Computed values

HfZrNbTe6 (hafnium zirconium niobium telluride) (P3m1, no. 156), biaxial ε_∥ = +0.8%, (0001) plane / HSE06 hybrid DFT / theoretical E_gap 0.00 eV
CdZn2Se3 (cadmium zinc selenide) (P3m1, no. 156), 4.5 GPa / SCAN+rVV10 / volume per atom 22.7 Å³/atom
Y2AsO2 (I4/mmm, no. 139) / r2SCAN meta-GGA / elastic tensor component C33 145.0 GPa / elastic tensor component C44 11.15 GPa / Poisson's ratio (Voigt–Reuss–Hill average) 0.337 / polycrystalline P-wave velocity 4.868 km s⁻¹ / transverse elastic wave velocity in the polycrystal 2.413 km s⁻¹ / θ_D from the mean sound velocity 306.6 K
Sn4Si3C (P3m1), +1.5% biaxial strain in the (0001) plane / r2SCAN meta-GGA (remark: without LO-TO splitting) / highest optical phonon frequency at Γ 537 cm⁻¹